DFT results

With ωB97M-V/SMD//B3LYP-D4 with no outer waters, we obtain for aqueous [Zr(C2H3O3)(OH)(H2O)5]²⁺ (dodecahedral, singlet, ligand bound by 1 alcohol OH and 1 carboxyl O, protonated at coordinated alcohol O; ligand, in any protonation state: glycolate) a Wiberg bond index (WBI) for Zr–O(carboxyl) of 0.56, a Wiberg bond order from Zr to the ligand's alcohol OH of 0.35, a Zr-OH bond order (Wiberg) of 0.94, a min. Zr–O(aqua) Wiberg bond order (WBO) of 0.29 and a largest Zr–O(water) Wiberg bond index of 0.36.